DFT (r2SCAN) predicts that MnNi5Zn6 (space group Immm) has a formation energy from the elements of -0.23 eV atom⁻¹.

DFT (PBEsol) predicts that CaLaLiIn intermetallic (space group P4/nmm) has a DOS within ~0.4 eV of E_F of 0.920 states/eV per atom and a ΔE relative to the F-43m configuration of 28.61 meV per atom.

DFT (PBEsol) predicts that Fe6AlGaB (iron aluminum gallium boride) (space group P-6) (ferromagnetically ordered) has a DOS within ~0.2 eV of E_F of 0.723 states/eV per atom, a spin polarization near E_F of -30.25 % and a largest atomic spin magnetic moment of 2.229 μ_B.

mBEEF predicts that Sr2MgH6 (space group P-3m1) (remark: doubtful) has a conduction-band effective mass of 0.45 m_0.

DFT-LDA predicts that Ba2CaMgCd2N2As2 (space group Cm) (remark: doubtful: it includes the strain energy of another functional's geometry) has a formation energy from the elements of -0.86 eV atom⁻¹.

DFT (PBEsol) gives monoclinic Ga2S3 (+2.25% [001]/[010] shear strain) a hole effective mass (harmonic mean over directions) of 0.658 m_0, a strain energy E_s of 0.862 meV per atom and a σ_shear of 0.569 GPa.

SevenNet-l3i5 (machine-learned potential) predicts that Ba2AgCuTe2F2 (space group P-4m2) has a formation energy from the elements of -1.96 eV atom⁻¹.

HSE12s predicts that KTlO (potassium thallium oxide) (space group C2/m) has a computed electronic band gap of 1.83 eV.

DFT (PBEsol) predicts that Mg2Sn2P3As (space group C2) has a computed E_g^dir of 1.045 eV.

rev-vdW-DF2 gives RuO4 (ruthenium oxide) (space group C2/c) (under an applied pressure of 1.5 GPa) an average volume per atom of 14.0 Å3/atom.

DFT-LDA predicts that P (space group R-3m) has a conduction-band effective mass of 0.30 m_0. Measurements on P (black phosphorus, Cmce) find an electron mass of 0.12 m_e (single crystal, cyclotron mass, field perpendicular to bc plane, 10.4 meV, cyclotron resonance).

MACE-MPA-0 (machine-learned potential) predicts that Ti3CoIr2Si3 (titanium cobalt iridium silicide) (space group P3m1) has an average volume per atom of 16.2 Å3/atom.

N12-SX predicts that a 2D slab of HfZrTi2Se8 (hafnium zirconium titanium selenide) (ΔL/L_0 = +1% along the in-plane direction orthogonal to a shortest lattice vector, other dimensions clamped) has an ionization energy of 5.67 eV.

vdW-DF3-opt1 predicts that Hf4BP3 (space group Pm-3m) has a DOS within ~0.2 eV of E_F of 0.339 states/eV per atom, a G_H of 95.49 GPa, a Young's modulus (Voigt–Reuss–Hill average) of 239.4 GPa, a c11 of 400.1 GPa, a c12 of 42.57 GPa and a c44 of 61.03 GPa.

DFT (r2SCAN) gives Cu3SbTe4 (space group I-42m) (+2% equibiaxial strain in (001)) a unit-cell edge length a of 6.199 Å, a lattice parameter c of 11.79 Å, a calculated density of 6.033 g cm⁻³, an average nearest-neighbor distance ⟨d_NN⟩ of 2.611 Å, a shortest bond length from Sb to its first coordination sphere of 2.855 Å and a maximum first-shell bond length around antimony of 2.855 Å.

DFT (r2SCAN) gives RuGe (ruthenium germanide) (space group P6/mmm) (keeping the FeGe lattice) an aggregate shear-wave velocity V_S of 2.752 km/s and an elastic Debye temperature θ_D of 377.4 K.

r2SCAN+D3(BJ) gives Ti2MoS4Se2 (space group Cm) an average volume per atom of 19.2 Å3/atom.

rev-vdW-DF2 predicts that S (space group Cmcm) (under an applied pressure of 1.5 GPa) has a computed electronic band gap of 0.86 eV. Measurements on S (Fddd) at ambient pressure find a band gap of 2.5 eV.

r2SCAN+D3(BJ) gives AsOF (space group P2_1) a conduction-band effective mass of 1.38 m_0.

DFT (r2SCAN) gives Co3NiGe4 (cobalt nickel germanide) (space group C2/m) a formation energy from the elements of -0.10 eV atom⁻¹.

PET-OMat-S (machine-learned potential) gives Ta2VSiC4 (space group P3m1) a G_H of 57.01 GPa, a Young's modulus (Voigt–Reuss–Hill average) of 155.6 GPa, a c11 of 295.0 GPa, a c12 of 125.7 GPa, a c13 of 155.0 GPa and a c33 of 265.2 GPa.

rMS-RPBEl gives Zr2IrRu3 intermetallic (space group R-3m) (remark: doubtful: the average over energy may be far from the value at the Fermi level itself, and can even change the other way) a DOS within ~0.2 eV of E_F of 1.096 states/eV per atom.

hybrid DFT (HSE06) gives Au2CuAs (space group P4/mmm) (remark: doubtful) a ⟨v_F⟩ of 12.16 10⁵ m/s.

DFT (r2SCAN) predicts that Fe2As2O7 (space group P2_1/c) has a DOS within ~0.4 eV of E_F of 0.185 states/eV per atom, a spin polarization near E_F of -94.21 % and a largest atomic spin magnetic moment of 3.687 μ_B.

DFT (r2SCAN) predicts that Ba3Ga3Si2SbO14 (space group P321) has a unit-cell edge length a of 8.504 Å, a lattice parameter c of 5.205 Å, a calculated density of 5.211 g cm⁻³ and an average nearest-neighbor distance ⟨d_NN⟩ of 1.863 Å.

revTPSS gives ordered Ta0.25Nb0.75N (space group Cm) a conduction-band effective mass of 0.47 m_0.

DFT (r2SCAN) gives FeCo6Pd intermetallic (space group Pmm2) a net magnetization of 1.72 μ_B/atom.

DFT (PBEsol) gives MgCu7S5Se3 (space group P3m1) (+1% biaxial strain in the (0001) plane) a DOS within ~0.4 eV of E_F of 0.750 states/eV per atom, a strain energy E_s of 0.987 meV per atom and an average of the two in-plane principal stresses (tension taken as positive) of 0.940 GPa.

EAM (force field) gives Ni4Au5 intermetallic (space group I4/mmm) a lowest optical phonon frequency at Γ (imaginary shown as negative) of 67.21 1/cm.

HSE03 predicts that U2W intermetallic (space group I4/mmm) has an average volume per atom of 18.6 Å3/atom.

WC predicts that HgCuBrI (space group P3m1) has an average volume per atom of 30.6 Å3/atom.

MACE-MPA-0 (machine-learned potential) gives Ru5Pt2Ni (space group R-3m) (remark: without LO-TO splitting) a highest-frequency Γ mode without LO–TO splitting of 311 1/cm.